Simulation summary

At the PBEsol ΔSCF on r2SCAN+rVV10 geometries level, a Mo atom (bonded to 6 C) of intact adsorbed Mo(CO)6 on amorphous HfO2 with 6.7 F per nm² (coverage 0.84 per nm²) (remark: its lab check passed, but had no case like this; one small patch, and a learned potential made the glass; the surface is metastable, as it has a lower form; its calibration, in a metal, may not carry over; less sure for a transition metal in a compound) shows a core-level Mo 3d5/2 binding energy (from the vacuum level of the adsorbate-free surface, calibrated to one measured line) of 234.69 eV.

According to PBEsol ΔSCF on r2SCAN+rVV10 geometries, a surface Mo atom (bonded to H and 10 Mo, and to Al of the adsorbate; level with the adsorbate-free surface's top heavy atom) beside the adsorbed product of the step AlHMe2 → AlMe2* + H* on bare Mo(110) (coverage 0.89 per nm²) (remark: its lab check passed, but had no case like this; the product may have lower forms) has a core-level Mo 3d5/2 binding energy (from the Fermi level, calibrated to one measured line) of 227.60 eV and a core-level Mo 3d5/2 binding-energy shift (relative to the substrate's own line) of -0.30 eV.